We ran r²SCAN on orthorhombic Mo₃BC in Cmcm and found that its formation energy is -0.27 eV/atom.